When Pd₃Se (I4̄2m, #121) is calculated with r²SCAN+rVV10, the formation energy is -0.17 eV per atom.